Calculated properties

According to r²SCAN, Cu_Zn (site 1 of 2) in Mg3CdZn2O6 (Pmm2) (on 1 of 8 sublattice sites) has a total spin moment per cell of 1 μ_B and a largest atomic spin magnetic moment of 0.673 μ_B. According to r²SCAN, Mn_Co (site 1 of 3) in Sc6IrCo5 (C2/m) (on 1 of 15 sublattice sites) has an electronic DOS in a window of about ±0.4 eV centered on the Fermi energy of 0.447 states/eV per atom, a spin polarisation of the electronic states near the Fermi level of -0.58 %, a total spin moment per cell of 7.103 μ_B and a largest atomic spin magnetic moment of 3.744 μ_B. At the TASK level, V_K^0 (site 2 of 3) in K3AlO3 (C2/m) (calculated in a cell of 28 atoms) shows a total spin moment per cell of 1 μ_B and a largest atomic spin magnetic moment of 0.160 μ_B. At the r²SCAN level, Bi2SO6 (C2/c) shows an E_f of -1.48 eV per atom. According to r²SCAN, Mn2Fe3 (C2/m) (remark: doubtful: the cells may be in different spin or electronic states, so their differences needn't come from the stated change) has a magnetization M of 1.48 Bohr magnetons per atom. According to r²SCAN, KNaBeGeCl6 (R3) has an isotropic shear modulus μ (Hill approximation) of 4.81 GPa, a Hill-averaged Young's modulus of 13.05 GPa, a second-order elastic constant C11 of 24.75 GPa, a second-order elastic constant C12 of 13.21 GPa, a second-order elastic constant C13 of 12.02 GPa and a second-order elastic constant C33 of 15.88 GPa. At the LDA level, a neutral Fe-on-Zr antisite in Zr3FeAl3Si2 (P31m) (27-atom cell, from the pure elements) (remark: doubtful: it includes the strain energy of another functional's geometry) shows a defect formation energy of 2.93 eV. According to PBEsol, PbCdSnTe3 (Imm2) has an electronic DOS in a window of about ±0.2 eV centered on the Fermi energy of 0.199 states/eV per atom. At the HSEsol+SOC level, a (110)-oriented surface of ScZrRuAg (P4mm) (9.0 Å thick film) shows a WF of 4.00 eV. At the rVV10 level, V_Se^0 (6-fold site) in Sn3Se4 (R-3m) (supercell of 28 atoms, under selenium-rich conditions) shows a defect formation energy of 1.09 eV. At the r²SCAN level, Ag_Pd (site 1 of 3) in Pd2Au3Cu (C2/m) (on 1 of 12 sublattice sites) shows an energy of substitution of -0.04 eV. According to r²SCAN, Ti_Sc (next to 10 Cu and 8 Ni) in Sc2Ni5Cu5 (Pmmm) (on 1 of 4 sublattice sites) has an energy of substitution of 1.47 eV.